DFT results

- GaAlP$_2$ (Pmn2$_1$, #31), under biaxial strain of +3% in the (001) plane, other dimensions fixed: PET-OMAD-S+D3(BJ) (machine-learned potential) energy relative to the unstrained cell 19.86 meV/atom, mean in-plane stress, positive in tension 5.051 GPa
- Cs$_4$RhCuC$_4$ (P$\bar{3}$m1, #164), under biaxial strain of +1.5% in the (11$\bar{2}$0) plane: PET-OMat-S (machine-learned potential) energy relative to the unstrained cell 4.214 meV/atom, mean in-plane stress, positive in tension 1.490 GPa
- WMo$_2$S$_4$Se$_2$ (Cm, #8), -1.5% uniaxial strain parallel to [010]: PET-OMat-S+D3(BJ) (machine-learned potential) energy relative to the unstrained cell 2.490 meV/atom, uniaxial stress, positive in tension -2.984 GPa
- In4Al2B2Sb3As5 (Amm2), +2.25% shear strain between [100] and [010]: DFT (LDA) energy relative to the unstrained cell 0.820 meV/atom, shear stress 0.482 GPa
- Sc2Ti2O7 (C2/m), +1.5% biaxial strain in the (010) plane, other dimensions held: DFT (PBEsol) energy relative to the unstrained cell 5.862 meV/atom, mean in-plane stress, positive in tension 5.048 GPa
- GaAlNAs (P3m1), -3% biaxial strain in the (0001) plane: PET-OMAD-S (machine-learned potential) energy relative to the unstrained cell 15.19 meV/atom, mean in-plane stress, positive in tension -5.639 GPa
- cesium hexabromoselenate(IV) (Fm$\bar{3}$m, #225), +2.4% uniaxial strain parallel to [111]: DFT (PBEsol) energy relative to the unstrained cell 1.026 meV/atom, uniaxial stress, positive in tension 0.427 GPa
- TiCoCu$_2$ (Pmmm, #47), -0.75% uniaxial strain parallel to [100]: MACE-MPA-0 (machine-learned potential) energy relative to the unstrained cell 0.224 meV/atom, uniaxial stress, positive in tension -0.762 GPa
- CsY$_2$CAs (P4mm, #99), under biaxial strain of +0.5% in the (001) plane: DFT (PBE) energy relative to the unstrained cell 0.348 meV/atom, mean in-plane stress, positive in tension 0.468 GPa
- HfRhGe (P-62m), -1% uniaxial strain along [0001]: MACE-MPA-0 (machine-learned potential) energy relative to the unstrained cell 0.677 meV/atom, uniaxial stress, positive in tension -1.279 GPa
- TaMoCo$_3$Ni$_3$ (Pm, #6), under biaxial strain of -2.25% in the (001) plane: DFT (PBEsol) energy relative to the unstrained cell 19.96 meV/atom, mean in-plane stress, positive in tension -12.76 GPa
- perovskite potassium metatantalate, under biaxial strain of +1% in the (001) plane: rSCAN energy relative to the unstrained cell 3.693 meV/atom, mean in-plane stress, positive in tension 4.905 GPa
- Ni$_3$Sn$_2$Sb$_2$ (Cm, #8), under biaxial strain of -1% in the (001) plane: SevenNet-0 (machine-learned potential) energy relative to the unstrained cell 0.880 meV/atom, mean in-plane stress, positive in tension -0.777 GPa
- WMoS3Se (P3m1), +6.75% shear strain between [1-100] and [11-20]: PET-OMAD-S+D3(BJ) (machine-learned potential) energy relative to the unstrained cell 21.54 meV/atom, shear stress 6.132 GPa
- bromine(III) fluoride (Cmc2$_1$, #36), +3% uniaxial strain parallel to [001]: PET-OMat-S+D3(BJ) (machine-learned potential) (remark: doubtful: it relaxed to a cell whose proportions differ from the given one's by over 8%) energy relative to the unstrained cell 0.989 meV/atom, uniaxial stress, positive in tension 0.713 GPa
- CsCl-type AgZn, under biaxial strain of +2% in the (001) plane, other dimensions fixed: PET-OMAD-S (machine-learned potential) energy relative to the unstrained cell 7.666 meV/atom, mean in-plane stress, positive in tension 3.857 GPa
- TaSi$_3$C$_4$ (P3m1, #156), +1.5% uniaxial strain parallel to [11$\bar{2}$0]: PET-MAD-S 1.6 (machine-learned potential) energy relative to the unstrained cell 2.957 meV/atom, uniaxial stress, positive in tension 5.584 GPa
- Mg$_2$SnGeO$_6$ (R3, #146), under biaxial strain of +2% in the (11$\bar{2}$0) plane: PBE+D3(BJ) energy relative to the unstrained cell 7.540 meV/atom, mean in-plane stress, positive in tension 5.466 GPa
- InGaMgO$_4$ (R3m, #160), under +1.2% shear between [1$\bar{1}$00] and [0001]: DFT (PBE) energy relative to the unstrained cell 0.173 meV/atom, shear stress 0.699 GPa
- TiSi$_2$O$_6$ (C2, #5), +2% axial strain along [010] at fixed cross-section: MACE-MPA-0 (machine-learned potential) energy relative to the unstrained cell 1.250 meV/atom, uniaxial stress, positive in tension 1.288 GPa
- B20 CoSi (P213), -1.5% biaxial strain in the (001) plane: GFN1-xTB (tight binding) energy relative to the unstrained cell 5.817 meV/atom, mean in-plane stress, positive in tension -5.592 GPa
- niobium(IV) sulfide, ultrathin sheet, uniaxial strain ε$_{yy}$ = -1.5%, y in-plane and ⊥ shortest lattice vector: PET-OMAD-S (machine-learned potential) energy relative to the unstrained cell 1.547 meV/atom, uniaxial stress, positive in tension -1.096 N/m
- AgInPCl (P3m1), +4.5% biaxial strain in the (10-10) plane: revPBE energy relative to the unstrained cell 21.50 meV/atom, mean in-plane stress, positive in tension 2.330 GPa
- InGaS$_2$ (P$\bar{6}$m2, #187), under biaxial strain of -1% in the (0001) plane: PET-OMAD-S+D3(BJ) (machine-learned potential) energy relative to the unstrained cell 1.660 meV/atom, mean in-plane stress, positive in tension -1.196 GPa